First-principles data

ZrN (zirconium nitride), thin film exposing the (101̄0) face, t ≈ 8 Å, outermost N atoms replaced with As
functional: DFT (r2SCAN)
electron work function: 4.86 eV

(110) L10 AuCu surface (P4/mmm, No. 123), d_slab = 8.0 Å
functional: DFT-LDA
near-Fermi-level density of states (DOS, window half-width ≈ 0.2 eV): 0.289 states/eV per atom

Mg₃Cd, thin film exposing the (101̄1) face, t ≈ 7 Å, outermost Cd atoms replaced with Au
functional: revPBE
electron work function: 3.23 eV

Si₅Ge₃ (P1, No. 1)
functional: revTPSS
remark: doubtful: it includes the strain energy of another functional's geometry
mixing energy relative to Si and Ge in the Ia3̄ structure: 24.23 meV atom⁻¹

(001) CoNiSi₄ surface (C2/m, No. 12), d_slab = 12.9 Å
functional: DFT (PBEsol)
average nearest-neighbor distance ⟨dNN⟩: 2.281 Å
z_max − z_min of the slab's atomic positions: 11.86 Å
shortest interatomic contact: 2.241 Å

InGaAsBi (Pmm2, No. 25), neutral vacancy on the bismuth sublattice (VBi), +2.4% biaxial strain in the (100) plane ({100} in the parent tetragonal cell), 32-atom supercell
functional: DFT (PBE)
mean radial displacement of the defect's first coordination shell (positive outward): 0.014 Å
maximum host-atom displacement: 0.655 Å

Bi, (11-20) film, about 9 Å thick, with Sn for the outermost Bi
functional: DFT (PBE)
calculated bandgap energy: 0.00 eV

stishovite (silica), (100) face, d_slab = 8.5 Å
functional: DFT (PBE)
VBM depth below vacuum: 8.64 eV
expt.: SiO2 (amorphous): ionisation energy 9.4 eV

(010) CoPdAs surface (Pnma, No. 62), d_slab = 5.5 Å
functional: DFT (PBE)
electron work function: 4.65 eV

brucite MgH₂O₂
functional: DFT-LDA
CBM effective mass: 0.41 m_e

NiIn2 (I4/mcm), (101) surface, 6.3 Å film
functional: DFT (PBEsol)
electron work function: 4.09 eV

CuCrS₂ (copper chromium disulfide) (R3m, No. 160), chromium-site lead (PbCr), 1 of 7 replaced
functional: DFT (PBE)
total magnetic moment per cell: 17 Bohr magnetons
max. atomic spin moment ms: 3.005 Bohr magnetons